First-principles data

Mn3PtN (R-3m), under biaxial strain of +2% in the (10-10) plane by PET-OMat-S (machine-learned potential) -> energy difference ΔE with respect to the unstrained lattice 9.663 meV/atom, mean in-plane stress σ_∥ (positive = tensile) 6.021 GPa
cubic perovskite CsGeCl3 by PBEsol -> calculated VBM–CBM gap 0.54 eV